{"formula": "InPtY₂ (110)", "sg": "P4/mmm", "case": "10.0 Å film", "xc": "rMS-RPBEl", "WF [eV]": 3.18}
{"formula": "InBiS", "sg": "C2/m", "case": "sheet, 2 layers", "xc": "optB88-vdW", "calculated lowest direct bandgap [eV]": 0.974}
{"formula": "CuInAl4O8", "sg": "F-43m", "case": "neutral In-on-Al antisite, 56-atom cell", "xc": "r2SCAN+D3(BJ)", "calculated largest gap near EF [eV]": 0.513, "calculated gap between the highest occupied and lowest unoccupied levels [eV]": 0.513}
{"formula": "Cu₄HfZn", "sg": "F4̄3m", "case": "Zr(Hf), 1 in 4", "xc": "r2SCAN", "a [Å]": 6.855, "mean dopant-site bond length (CN = 16) [Å]": 2.884, "per-atom volume change ΔV/V0 [%]": 0.360}
{"formula": "Cr₂F₁₂NbTa", "sg": "I4/mmm", "xc": "PET-OMat-S (machine-learned potential)", "remark": "doubtful: it relaxed to a cell whose proportions differ from the given one's by over 8%", "highest phonon frequency at q = 0 for the cell used in the calculation [cm-1]": 635.2}
{"formula": "AlCu₅Ni₂", "sg": "Pbam", "case": "neutral V(Ni), 32-atom cell, from the pure elements", "xc": "PBEsol", "formation energy [eV]": 1.49}
{"formula": "PtSi₂Y₃Zn₃ (101̄0)", "sg": "P6̄2m", "case": "5.9 Å film", "xc": "r2SCAN+D3(BJ)-ATM", "remark": "doubtful", "average DOS within approximately ±0.2 eV of the Fermi level [states/eV per atom]": 0.442}
{"formula": "As₃GaIn₆P₄", "sg": "Cm", "case": "S(As) (next to 4 In), 1 in 9", "xc": "PET-OMAD-S (machine-learned potential)", "substitutional energy [eV]": -0.63}